An O atom (bonded to 3 In; 3.23 Å from the defect) at an O vacancy holding one H (charge -1; as H on metal; the missing O was bonded to 3 In and 1 Ga; nearest metals Ga at 1.9 Å, In at 2.4 Å, In at 2.6 Å, In at 2.7 Å and In at 3.1 Å) in amorphous indium gallium oxide with an atomic In:Ga ratio of 1:1 was studied in LAK on r2SCAN geometries (remark: such values missed their lab check; a learned potential made the glass; it may ionize in a larger cell; metals trap two of the electrons, and in HSE06 such forms are almost never as stable as charge +1; includes a lasting rearrangement of the glass), where its ¹⁷O quadrupolar coupling constant C_Q equals 4.32 MHz.